Simulation summary

At the SevenNet-0 (machine-learned potential) level, Ni₂CrCa₅O₈ [P4/mmm] shows an incompressibility of 129 GPa. According to r²SCAN+D3(BJ), Sc₂OS₂ [P4/nmm] has an incompressibility of 98 GPa.